Computed values

Task: estimate the HSE12s+SOC result for W<sub>2</sub>TiSi<sub>2</sub>C<sub>5</sub> (space group #160) (+1% uniaxial strain along [0001]).
Answer: electronic density of states near the Fermi level (within about 0.2 eV) 0.277 states/eV per atom